We ran SevenNet-0 (machine-learned potential) on Cr8Al (C2/m, #12) (remark: without LO-TO splitting) and found that its maximum zone-center phonon frequency (no LO-TO splitting) is 346 1/cm.
When Fe2MnPd (Fm-3m, #225) is calculated with SevenNet-l3i5 (machine-learned potential) (remark: without LO-TO splitting), the maximum zone-center phonon frequency (no LO-TO splitting) is 208 1/cm.
We ran hybrid DFT (HSE06) on MnCoLi2 (P4/mmm) (remark: doubtful; without LO-TO splitting) and found that its maximum zone-center phonon frequency (no LO-TO splitting) is 433 1/cm.
When FePt2Mn (Pmmm, #47) is calculated with PET-OMat-S (machine-learned potential) (remark: not the ground state; without LO-TO splitting), the maximum zone-center phonon frequency (no LO-TO splitting) is 236 1/cm.